Simulation summary

Within RPBE//rev-vdW-DF2, the dissociation of adsorbed Rh(CH2CHCH2)3 into adsorbed Rh(CH2CHCH2)2(CH2CHCH) and H on NH-precovered Rh(111) (5.7 NH per nm²) (in-plane cell area 1.57 nm²) (remark: the barrier may be too low, as DFT didn't follow the whole path; any barrier to entering the layer is left out; DFT didn't follow the whole path) is found to have a transition-state energy relative to the gas-phase reactant of 2.38 eV.

Within r²SCAN+rVV10//rev-vdW-DF2, the reaction Si2H6* → SiH3SiH2* + H* on Mo(110) precovered with 7.1 F per nm² (1.12 nm² cell) (remark: the same calculation in rev-vdW-DF2 missed its lab check on clean surfaces' barriers; the barrier may be far too high, as the path may not begin at the reactant's lowest pose; the layer rearranges into a higher form than its reference, and a lower one may exist) is found to have a transition-state energy relative to the gas-phase reactant of -2.79 eV.